Computed values

Ge1 N8 Si2 Sn3 (Pm)
functional: WC
remark: doubtful: it includes the strain energy of another functional's geometry
E_mix (ref. GeSi₅N₈ and GeSn₅N₈, both Pm): 71.90 meV atom⁻¹

GeSn4SiN8 (Pm)
functional: WC
remark: doubtful: it includes the strain energy of another functional's geometry
E_mix (ref. GeSi₅N₈ and GeSn₅N₈, both Pm): 44.45 meV atom⁻¹